Calculated properties

compound	system	method	remark	log10 k_fwd (s⁻¹) at 200 °C	log10 k_fwd (s⁻¹) at 300 °C	log10 k_fwd (s⁻¹) at 400 °C
reaction Rh(MeCp)(chd)* → Rh(cyclo[CH2CHCHCHCHCH])(MeCp)* + H* on Rh(111) precovered with 7.6 CO per nm²	1.57 nm² cell, chd: 1,3-cyclohexadiene	harmonic transition-state theory on r²SCAN+rVV10//rev-vdW-DF2	the same calculation in rev-vdW-DF2 missed its lab check on clean surfaces' barriers; the barrier may be too high, as the path starts above the reactants' lowest state; the slab's lower magnetic state isn't used; may be too fast, as any rise to the separated fragments isn't counted	3.4	5.1	6.3